Relaxed structures from a DFT study of the reaction Si3H8* → SiH3SiH2* + SiH3* on Si-terminated NbSi2(10-12) precovered with 6.5 Br per nm²

They can include metastable forms and reference structures, such as a clean host or a free molecule. Learned potentials proposed many of the starting structures, and made any amorphous part.

A slab (Br10Nb27Si60), relaxed in rev-vdW-DF2 with the first 45 atoms held:
97
Lattice="14.3393 0 0 -4.658 10.7008 0 0 0 25" pbc="T T F"
Si 10.837 1.617 6
Si 6.56 2.243 6.037
Si -0.275 5.184 6
Si 9.787 5.81 6.037
Si 2.952 8.751 6
Si -1.325 9.377 6.037
Si 13.782 0.504 6.487
Si 2.67 4.071 6.487
Si 5.897 7.638 6.487
Nb 8.364 0.541 6.881
Si 4.105 1.081 6.863
Nb 11.592 4.108 6.881
Si 7.332 4.648 6.863
Nb 0.479 7.674 6.881
Si 10.559 8.215 6.863
Nb 0.284 2.986 7.313
Nb 3.511 6.553 7.313
Nb 6.738 10.12 7.313
Nb 1.702 0.082 7.744
Nb 4.929 3.648 7.744
Nb 8.156 7.215 7.744
Si 9.119 3.031 7.763
Si -1.993 6.598 7.763
Si 1.234 10.165 7.763
Si 12.238 1.901 8.138
Si 1.126 5.468 8.138
Si 4.353 9.035 8.138
Si 6.803 2.023 8.588
Si 2.526 2.649 8.626
Si 10.03 5.59 8.588
Si 5.753 6.216 8.626
Si -1.082 9.157 8.588
Si 8.981 9.783 8.626
Si 9.748 0.911 9.076
Si -1.364 4.478 9.076
Si 1.863 8.045 9.076
Nb 4.331 0.947 9.47
Si 0.071 1.487 9.451
Nb 7.558 4.514 9.47
Si 3.298 5.054 9.451
Nb 10.785 8.081 9.47
Si 6.525 8.621 9.451
Nb 10.589 3.393 9.901
Nb -0.523 6.96 9.901
Nb 2.704 10.526 9.901
Si 5.1 3.452 10.323
Nb 0.897 4.075 10.339
Si 8.302 7.011 10.34
Nb 4.132 7.631 10.312
Si -2.814 10.569 10.329
Nb 12.006 0.507 10.357
Si 11.407 5.882 10.646
Si 8.197 2.297 10.679
Si 0.328 9.409 10.709
Si 1.761 6.644 11.123
Si 2.671 2.406 11.208
Si 6.012 6.013 11.167
Si 9.147 9.553 11.244
Si 4.963 10.205 11.203
Si 12.845 3.102 11.264
Si 5.762 1.284 11.712
Si 8.913 4.869 11.665
Si -2.151 8.438 11.757
Nb 0.319 1.385 11.97
Si -0.819 5.433 12.016
Nb 6.706 8.477 12.027
Si 10.29 1.882 12.089
Nb 3.627 4.994 12.1
Si 2.551 9.028 12.093
Nb 3.376 0.171 12.398
Nb 6.562 3.789 12.433
Nb 9.832 7.328 12.43
Nb 7.977 0.861 12.845
Nb 11.106 4.468 12.779
Si 4.341 7.521 12.902
Nb 0.154 7.872 12.864
Si 12.386 1.008 12.989
Si 4.201 2.636 13.021
Si 1.249 4.782 12.951
Si 7.511 6.256 13.111
Si -3.635 9.915 13.099
Si -2.221 6.662 13.531
Si 0.989 10.224 13.501
Si 8.935 3.303 13.605
Si 2.267 6.772 13.941
Si 4.652 9.649 13.975
Br 0.443 2.932 14.411
Si 12.147 2.871 14.415
Br 7.162 9.804 14.39
Br 5.271 4.959 14.505
Br 3.371 1.466 14.917
Br 10.105 8.628 15.002
Br 6.691 0.636 15.3
Br -0.935 7.392 15.354
Br 2.379 6.058 16.119
Br 4.511 8.953 16.184
Br 11.881 2.195 16.559
